Simulation summary

Crystal & Symmetry & System & Theory & Remark & Specific surface energy [J/m2] \\
\hline
intermetallic Ti$_2$TaMn & P4/mmm, #123 & (110) facet, t$_{film}$ = 12.6 Å & optB88-vdW & doubtful: it includes the strain energy of another functional's geometry & 2.29 \\